Sn$_{2}$Au$_{2}$MgSr [P$\bar{3}$m1] | HSEsol+SOC | density of states within about 0.2 eV of the Fermi level 0.278 states/eV per atom